Formula & Space group & Case & Method & Result \\
\hline
NbMoRu & P4/nmm & - & SevenNet-l3i5 (machine-learned potential) & lowest optical phonon at the zone centre (negative if imaginary) 86.52 cm⁻¹ \\
ScY2Ga2N5 & R3m, No. 160 & at the lattice parameters of ScIn2Ga2N5 & MN12-SX & calculated smallest direct gap 2.751 eV \\